Relaxed structures from a DFT study of N2H4 adsorbed on Ru(10-15) precovered with 1.8 PhEt per nm²

They can include metastable forms and reference structures, such as a clean host or a free molecule. Learned potentials proposed many of the starting structures, and made any amorphous part.

A slab (C24H34N2Ru100), relaxed in rev-vdW-DF2 with the first 50 atoms held:
160
Lattice="14.2115 0 0 -6.4626 11.9131 0 0 0 25" pbc="T T F"
Ru 7.378 0.919 6
Ru 6.086 3.301 6
Ru 4.793 5.684 6
Ru 3.501 8.067 6
Ru 2.208 10.449 6
Ru 0.273 0.148 6.134
Ru -1.02 2.53 6.134
Ru -2.312 4.913 6.134
Ru -3.605 7.296 6.134
Ru -4.897 9.678 6.134
Ru 4.793 1.058 6.803
Ru 3.501 3.441 6.803
Ru 2.208 5.824 6.803
Ru 0.916 8.206 6.803
Ru -0.377 10.589 6.803
Ru 11.899 0.287 6.937
Ru 10.607 2.67 6.937
Ru 9.314 5.053 6.937
Ru 8.022 7.435 6.937
Ru 6.729 9.818 6.937
Ru 2.208 1.198 7.607
Ru 0.916 3.581 7.607
Ru -0.377 5.963 7.607
Ru -1.669 8.346 7.607
Ru -2.962 10.729 7.607
Ru 9.314 0.427 7.741
Ru 8.022 2.81 7.741
Ru 6.729 5.192 7.741
Ru 5.437 7.575 7.741
Ru 4.144 9.957 7.741
Ru -0.377 1.338 8.411
Ru -1.669 3.72 8.411
Ru -2.962 6.103 8.411
Ru -4.254 8.485 8.411
Ru -5.547 10.868 8.411
Ru 6.729 0.567 8.544
Ru 5.437 2.949 8.544
Ru 4.144 5.332 8.544
Ru 2.852 7.714 8.544
Ru 1.559 10.097 8.544
Ru 11.25 1.477 9.214
Ru 9.957 3.86 9.214
Ru 8.665 6.242 9.214
Ru 7.372 8.625 9.214
Ru 6.08 11.008 9.214
Ru 4.144 0.706 9.348
Ru 2.852 3.089 9.348
Ru 1.559 5.471 9.348
Ru 0.267 7.854 9.348
Ru -1.026 10.237 9.348
Ru 8.665 1.621 10.015
Ru 7.371 3.998 10.025
Ru 6.086 6.387 10.005
Ru 4.793 8.772 10.008
Ru 3.501 11.146 10.008
Ru 1.574 0.856 10.13
Ru 0.278 3.232 10.117
Ru -1.012 5.616 10.131
Ru -2.311 7.995 10.126
Ru -3.601 10.381 10.116
Ru 6.076 1.755 10.781
Ru 4.793 4.145 10.775
Ru 3.499 6.527 10.78
Ru 2.216 8.914 10.767
Ru 0.915 11.293 10.779
Ru 11.897 3.366 10.949
Ru 9.302 8.127 10.918
Ru 8.016 10.503 10.922
Ru 13.173 0.995 10.952
Ru 10.597 5.728 10.959
Ru 3.467 1.891 11.611
Ru 0.896 6.652 11.636
Ru -0.408 9.036 11.628
Ru -1.69 11.416 11.648
Ru 10.576 1.101 11.717
Ru 9.289 3.509 11.703
Ru 2.184 4.261 11.651
Ru 8.001 5.88 11.71
Ru 6.696 8.257 11.74
Ru 5.41 10.643 11.732
Ru 0.892 2.005 12.327
Ru -0.366 4.426 12.315
Ru -1.69 6.764 12.329
Ru -4.309 11.587 12.33
Ru 5.384 6.039 12.447
Ru -3.004 9.187 12.374
Ru 7.989 1.217 12.46
Ru 4.096 8.4 12.467
Ru 2.827 10.781 12.453
Ru 6.705 3.643 12.572
Ru 10.01 6.98 13.127
Ru 8.655 9.37 13.129
Ru 7.406 11.734 13.064
Ru 12.62 2.179 13.171
Ru 11.328 4.559 13.167
Ru 2.873 6.217 13.209
Ru 1.567 8.553 13.231
Ru 0.296 10.916 13.248
Ru 5.436 1.336 13.283
Ru 4.099 3.893 13.315
H 9.879 1.774 14.577
C -3.02 9.3 14.595
C 6.63 4.297 14.721
C 10.765 2.364 14.827
H 8.254 2.871 14.826
C 7.175 2.983 14.758
H 7.321 5.145 14.784
H -2.041 9.769 14.773
C -4.192 10.142 14.824
H 0.838 4.491 14.949
C -3.156 7.879 14.92
H -4.024 11.225 14.919
C 10.635 3.782 15.055
C 11.95 1.654 15.154
C 6.357 1.85 15.162
C 5.245 4.539 15.16
H 5.465 6.673 15.233
H -2.245 7.343 15.182
C 8.622 8.187 15.217
H 5.916 9.56 15.155
H 2.022 11.045 15.155
H 11.914 0.576 15.318
H 9.657 4.202 15.299
H -0.311 6.621 15.315
C 9.783 7.321 15.252
N 1.433 9.128 15.341
C 8.763 9.613 15.273
N 1.126 10.555 15.317
H 7.646 11.453 15.288
C 4.953 2.057 15.355
C -1.069 2.419 15.38
C 4.416 3.401 15.418
C -2.38 4.513 15.379
H 2.984 6.365 15.45
C -1.132 3.838 15.48
H 7.656 7.747 15.466
H 6.862 1.007 15.634
H -0.144 1.919 15.675
H 0.605 8.639 15.702
H 4.352 1.256 15.799
C 0.145 4.568 15.816
H -2.462 5.516 15.79
H 9.704 6.363 15.773
H 3.46 3.54 15.933
C 5.068 5.866 15.878
C 7.729 10.516 15.907
H 2.232 8.924 15.959
C 6.345 9.905 16.111
C -0.006 6.036 16.2
H 0.717 10.862 16.214
C 3.665 6.233 16.324
H 5.66 10.648 16.546
H 0.643 4.011 16.632
H 0.959 6.427 16.55
H 5.725 5.83 16.772
H 6.388 9.053 16.808
H 3.677 7.19 16.873
H 8.125 10.876 16.878
H 3.216 5.471 16.979
H -0.741 6.18 17.007

A slab (C24H34N2Ru100), relaxed in rev-vdW-DF2 with the first 50 atoms held:
160
Lattice="14.2115 0 0 -6.4626 11.9131 0 0 0 25" pbc="T T F"
Ru 7.378 0.919 6
Ru 6.086 3.301 6
Ru 4.793 5.684 6
Ru 3.501 8.067 6
Ru 2.208 10.449 6
Ru 0.273 0.148 6.134
Ru -1.02 2.53 6.134
Ru -2.312 4.913 6.134
Ru -3.605 7.296 6.134
Ru -4.897 9.678 6.134
Ru 4.793 1.058 6.803
Ru 3.501 3.441 6.803
Ru 2.208 5.824 6.803
Ru 0.916 8.206 6.803
Ru -0.377 10.589 6.803
Ru 11.899 0.287 6.937
Ru 10.607 2.67 6.937
Ru 9.314 5.053 6.937
Ru 8.022 7.435 6.937
Ru 6.729 9.818 6.937
Ru 2.208 1.198 7.607
Ru 0.916 3.581 7.607
Ru -0.377 5.963 7.607
Ru -1.669 8.346 7.607
Ru -2.962 10.729 7.607
Ru 9.314 0.427 7.741
Ru 8.022 2.81 7.741
Ru 6.729 5.192 7.741
Ru 5.437 7.575 7.741
Ru 4.144 9.957 7.741
Ru -0.377 1.338 8.411
Ru -1.669 3.72 8.411
Ru -2.962 6.103 8.411
Ru -4.254 8.485 8.411
Ru -5.547 10.868 8.411
Ru 6.729 0.567 8.544
Ru 5.437 2.949 8.544
Ru 4.144 5.332 8.544
Ru 2.852 7.714 8.544
Ru 1.559 10.097 8.544
Ru 11.25 1.477 9.214
Ru 9.957 3.86 9.214
Ru 8.665 6.242 9.214
Ru 7.372 8.625 9.214
Ru 6.08 11.008 9.214
Ru 4.144 0.706 9.348
Ru 2.852 3.089 9.348
Ru 1.559 5.471 9.348
Ru 0.267 7.854 9.348
Ru -1.026 10.237 9.348
Ru 8.675 1.617 10.006
Ru 7.379 4.003 10.005
Ru 6.078 6.383 10.026
Ru 4.791 8.763 10.017
Ru 3.497 11.153 10.007
Ru 1.568 0.851 10.116
Ru 0.284 3.233 10.13
Ru -1.013 5.615 10.117
Ru -2.311 7.999 10.124
Ru -3.598 10.382 10.132
Ru 6.082 1.759 10.781
Ru 4.795 4.142 10.768
Ru 3.494 6.52 10.784
Ru 2.21 8.908 10.775
Ru 0.923 11.294 10.777
Ru 11.883 3.376 10.917
Ru 10.59 5.752 10.918
Ru 13.186 0.968 10.952
Ru 9.287 8.143 10.962
Ru 8.016 10.518 10.953
Ru 3.469 1.883 11.646
Ru 2.175 4.266 11.612
Ru -0.398 9.021 11.629
Ru -1.693 11.426 11.64
Ru 10.577 1.111 11.734
Ru 9.275 3.493 11.74
Ru 7.999 5.887 11.707
Ru 0.898 6.658 11.651
Ru 6.714 8.258 11.704
Ru 5.399 10.648 11.716
Ru 0.871 2.037 12.327
Ru -0.391 4.368 12.329
Ru -3.004 9.192 12.329
Ru -4.248 11.577 12.314
Ru 6.703 3.607 12.449
Ru -1.695 6.773 12.368
Ru 7.979 1.25 12.468
Ru 4.074 8.416 12.463
Ru 2.825 10.786 12.454
Ru 5.424 6.011 12.572
Ru 12.573 2.192 13.062
Ru 11.272 4.528 13.117
Ru 10.021 6.967 13.133
Ru 5.494 1.406 13.212
Ru 8.716 9.396 13.175
Ru 0.259 10.954 13.236
Ru 7.413 11.773 13.171
Ru 4.164 3.692 13.28
Ru 2.811 6.21 13.298
Ru 1.571 8.604 13.252
C -1.62 6.704 14.583
H 5.637 9.632 14.64
C 5.989 5.439 14.732
C 5.272 6.667 14.749
H 2.891 0.73 14.848
H -0.505 4.833 14.84
C -1.513 5.264 14.785
H 7.082 5.463 14.777
H -0.706 7.287 14.753
H 5.833 7.594 14.822
C -2.899 7.328 14.932
C 6.604 10.088 14.868
C 5.308 4.202 15.107
C 3.866 6.703 15.145
C 7.749 9.246 15.099
H 12.594 2.554 15.183
C 11.6 4.466 15.243
C 10.307 5.083 15.225
H -2.868 8.377 15.223
H 1.933 11.156 15.177
C 6.622 11.478 15.162
H 12.148 0.1 15.328
C 10.172 6.527 15.258
H -2.331 10.537 15.268
N 1.023 10.678 15.283
C 0.15 0.185 15.372
C 3.907 4.231 15.387
C 3.166 5.479 15.401
H 7.603 8.198 15.367
N 1.292 9.243 15.382
C -5.206 9.89 15.379
H 5.918 3.372 15.469
H 9.44 4.473 15.491
C -5.13 11.309 15.457
H 3.501 7.637 15.581
C 2.626 0.12 15.741
H 0.211 1.236 15.66
H 10.892 2.507 15.746
H 0.409 8.8 15.668
C 11.824 3.091 15.81
H 1.218 6.309 15.795
H 9.319 6.961 15.787
H -4.384 9.304 15.783
H 3.447 3.367 15.88
H 1.319 4.551 15.929
H 1.997 9.049 16.111
H 0.535 11.034 16.118
C -2.635 11.173 16.117
C 1.857 5.486 16.158
H -1.781 11.829 16.351
H 2.426 0.861 16.538
H -2.836 10.541 16.997
C 12.362 3.107 17.247
H -0.885 3.636 17.298
H 12.51 2.084 17.626
C 2.06 5.609 17.675
H 11.657 3.624 17.916
H 2.581 6.545 17.931
H 2.67 4.778 18.059
H 1.095 5.599 18.204

A slab (C24H34N2Ru100), relaxed in rev-vdW-DF2 with the first 50 atoms held:
160
Lattice="14.2115 0 0 -6.4626 11.9131 0 0 0 25" pbc="T T F"
Ru 7.378 0.919 6
Ru 6.086 3.301 6
Ru 4.793 5.684 6
Ru 3.501 8.067 6
Ru 2.208 10.449 6
Ru 0.273 0.148 6.134
Ru -1.02 2.53 6.134
Ru -2.312 4.913 6.134
Ru -3.605 7.296 6.134
Ru -4.897 9.678 6.134
Ru 4.793 1.058 6.803
Ru 3.501 3.441 6.803
Ru 2.208 5.824 6.803
Ru 0.916 8.206 6.803
Ru -0.377 10.589 6.803
Ru 11.899 0.287 6.937
Ru 10.607 2.67 6.937
Ru 9.314 5.053 6.937
Ru 8.022 7.435 6.937
Ru 6.729 9.818 6.937
Ru 2.208 1.198 7.607
Ru 0.916 3.581 7.607
Ru -0.377 5.963 7.607
Ru -1.669 8.346 7.607
Ru -2.962 10.729 7.607
Ru 9.314 0.427 7.741
Ru 8.022 2.81 7.741
Ru 6.729 5.192 7.741
Ru 5.437 7.575 7.741
Ru 4.144 9.957 7.741
Ru -0.377 1.338 8.411
Ru -1.669 3.72 8.411
Ru -2.962 6.103 8.411
Ru -4.254 8.485 8.411
Ru -5.547 10.868 8.411
Ru 6.729 0.567 8.544
Ru 5.437 2.949 8.544
Ru 4.144 5.332 8.544
Ru 2.852 7.714 8.544
Ru 1.559 10.097 8.544
Ru 11.25 1.477 9.214
Ru 9.957 3.86 9.214
Ru 8.665 6.242 9.214
Ru 7.372 8.625 9.214
Ru 6.08 11.008 9.214
Ru 4.144 0.706 9.348
Ru 2.852 3.089 9.348
Ru 1.559 5.471 9.348
Ru 0.267 7.854 9.348
Ru -1.026 10.237 9.348
Ru 8.676 1.617 10.012
Ru 7.375 4.001 10.008
Ru 6.076 6.379 10.019
Ru 4.79 8.766 10.011
Ru 3.498 11.152 10.01
Ru 1.567 0.851 10.11
Ru 0.282 3.24 10.13
Ru -1.017 5.617 10.122
Ru -2.305 7.996 10.135
Ru -3.603 10.38 10.132
Ru 6.084 1.756 10.784
Ru 4.784 4.134 10.783
Ru 3.503 6.526 10.767
Ru 2.212 8.908 10.773
Ru 0.921 11.299 10.775
Ru 13.18 0.974 10.932
Ru 11.875 3.377 10.948
Ru 10.611 5.742 10.937
Ru 9.299 8.116 10.939
Ru 8.005 10.513 10.92
Ru 3.475 1.889 11.649
Ru 2.174 4.271 11.613
Ru 0.893 6.649 11.643
Ru -0.403 9.027 11.624
Ru -1.702 11.424 11.645
Ru 10.582 1.109 11.737
Ru 9.289 3.485 11.717
Ru 7.991 5.892 11.693
Ru 6.698 8.258 11.713
Ru 5.408 10.634 11.748
Ru 0.867 2.061 12.323
Ru -0.395 4.382 12.324
Ru -1.66 6.811 12.333
Ru -2.986 9.143 12.329
Ru -4.298 11.554 12.372
Ru 7.982 1.242 12.469
Ru 6.703 3.604 12.452
Ru 4.073 8.414 12.462
Ru 2.821 10.779 12.455
Ru 5.422 6.015 12.566
Ru 12.589 2.205 13.064
Ru 10.004 6.925 13.133
Ru 8.704 9.352 13.119
Ru 7.355 11.751 13.133
Ru 5.497 1.415 13.214
Ru 11.337 4.557 13.227
Ru 1.539 8.593 13.241
Ru 0.255 10.957 13.236
Ru 4.174 3.71 13.301
Ru 2.8 6.226 13.292
H 8.505 4.204 14.513
C -4.218 11.55 14.596
C 5.378 6.676 14.71
H 3.265 0.002 14.75
C 1.16 0.571 14.805
H 1.403 1.641 14.849
C 9.428 4.719 14.788
H 6.976 5.245 14.836
C 5.897 5.351 14.753
H 6.08 7.51 14.761
H 5.519 9.54 14.944
C -4.49 10.148 14.923
H 0.413 4.605 15.021
C 10.528 3.897 15.15
C -2.352 5.915 15.138
C 9.404 6.144 15.054
C 3.985 6.907 15.077
C 5.097 4.209 15.206
H -1.372 6.402 15.193
C -3.529 6.774 15.204
H -3.633 9.544 15.224
C 8.396 9.705 15.244
H 1.903 11.084 15.227
H 4.686 11.867 15.2
C 14.087 0.143 15.263
H 10.387 2.821 15.283
N 0.98 10.63 15.301
C 7.301 10.664 15.278
C 3.685 4.449 15.361
C -2.414 4.511 15.392
C 3.15 5.796 15.396
H 8.483 6.613 15.408
H 3.716 7.912 15.411
N 1.208 9.188 15.37
H 4.937 1.297 15.479
H -1.234 2.74 15.458
H 0.294 8.753 15.547
H 6.801 2.959 15.566
H 13.387 0.87 15.672
H -3.43 7.742 15.697
C 5.944 10.174 15.745
H 3.07 3.669 15.82
H 8.253 8.754 15.768
H 2.207 5.963 15.923
C -1.302 3.701 16.011
C 0.068 4.355 16.041
C 5.843 3.201 16.065
H 1.848 8.943 16.144
H 0.485 10.983 16.133
C 4.919 11.252 16.085
C 5.121 1.901 16.395
H 3.981 10.777 16.421
H 0.806 3.674 16.49
H 0.057 5.278 16.643
H 6.099 9.514 16.621
H 4.142 2.065 16.872
H 5.257 11.91 16.901
H -1.612 3.433 17.04
H 6.104 3.712 17.014
H 5.728 1.287 17.079
